Formula & Case & Method & Remark & Result \\
\hline
a free-standing (-101) film of 8 cation layers cut from monoclinic (P21/c) HfO2 & with 3 × (O added as a peroxide) on each face per 35 Å² cell & one-shot HSE06 on r2SCAN+rVV10 orbitals and geometries & not checked against measurements; the k-mesh can miss a band edge & average ionization potential of the two surfaces 8.36 eV; EA (average of both surfaces) 3.38 eV; computed E$_g$ (counting any surface states) 5.0 eV \\
unsupported 6-cation-layer (010) slab cleaved from ferroelectric o-ZrO$_2$ (Pca21) & polar axis c, with 2 × (O replaced by 2 F) on each face per 27 Å² cell & one-shot HSE06 on r2SCAN+rVV10 orbitals and geometries & this method missed its lab check; it may have no barrier to the lower form; only metastable; the k-mesh can miss a band edge & IE from the bulk valence band edge (higher-E$_{vac}$ face) 10.49 eV; ionisation energy from the bulk band edge (face with the lower vacuum level) 8.68 eV \\
freestanding (010)-oriented monoclinic Hf$_{0.5}$Zr$_{0.5}$O$_2$ (P21/c) thin film with a thickness of 6 cation layers & Hf and Zr in alternate planes, 2×1 cell, bare & HSE06 on r2SCAN+rVV10 geometries & not checked against measurements; the k-mesh can miss a band edge & average ionization potential of the two surfaces 9.02 eV; EA (average of both surfaces) 3.77 eV; computed E$_g$ (counting any surface states) 5.2 eV \\
free-standing (110) film of 3 cation layers cut from zinc blende (F-43m) GaN & indexed on a 4.5 × 4.5 × 4.5 Å cell, bare & HSE06 on r2SCAN+rVV10 geometries & this method missed its lab check; the k-mesh can miss a band edge & IP (bulk VBM, average of both sides) 6.38 eV \\
freestanding anatase-phase (I41/amd) TiO$_2$ nanosheet with (112) faces and 6 cation layers & with 2 H2O taken up on each face per 29 Å² cell & r2SCAN+rVV10 & not checked against measurements; sensitive to the arrangement of H; the k-mesh can miss a band edge & average ionization potential of the two surfaces 6.61 eV; EA (average of both surfaces) 3.91 eV; computed E$_g$ (counting any surface states) 2.7 eV \\
(11$\bar{2}$0) slab in vacuum with 14 cation layers cleaved from bulk wurtzite ZnO (space group P6_3mc) & bare & r2SCAN+rVV10 & not checked against measurements; the k-mesh can miss a band edge & average ionization potential of the two surfaces 6.24 eV; EA (average of both surfaces) 4.89 eV; computed E$_g$ (counting any surface states) 1.4 eV \\